Simulation summary

[HSE06] tetragonal caesium azide: calculated band gap = 5.49 eV
[r2SCAN+rVV10] vacancy-ordered double perovskite Cs2WCl6 in Fm-3m: calculated band gap = 0.38 eV
[r2SCAN+U] CaCoTiP3O12 in R3c, rhombohedral: calculated band gap = 1.55 eV
[r²SCAN] tau-manganese aluminum: calculated band gap = 0.00 eV
[HSE06] nitrosyl bromide (NOBr) in P2_1/c, monoclinic: calculated band gap = 2.25 eV
[HSE06] HgCdTeSe in R3m: calculated band gap = 0.40 eV
[HSE06] CuSiON in Cmce, orthorhombic: calculated band gap = 2.52 eV
[r²SCAN] zirconium titanium nitride ZrTi3N in Pm-3m, cubic: calculated band gap = 0.00 eV
[r2SCANh] lanthanum cobalt gallium oxide La2CoGaO6 in R-3, rhombohedral: calculated band gap = 2.98 eV
[HSE06] Al2Si2O7 in C2/m: calculated band gap = 7.30 eV
[DD-r2SCANH with spin-orbit coupling] Bi2Si3O9 in P6_3/m, hexagonal: calculated band gap = 6.12 eV
[HSEsol] ZnAl2GeN4 in I-42m: calculated band gap = 4.35 eV